Calculations on an ordered alloy with niobium at a site fraction x = 1/16 on the ruthenium sublattice of ruthenium (P6<sub>3</sub>/mmc) (neutral Ru15Nb cell of symmetry P-6m2, in tension along [0001], other stresses relaxed) with r²SCAN yield a length of the most stretched Ru–Ru bond at 10% tensile strain of 2.860 Å, a length of the most stretched Ru–Ru bond at 11.1% tensile strain of 2.936 Å, a length of the most stretched Ru–Ru bond at 12.5% tensile strain of 3.018 Å and a length of the most stretched Ru–Ru bond at 15% tensile strain of 3.137 Å.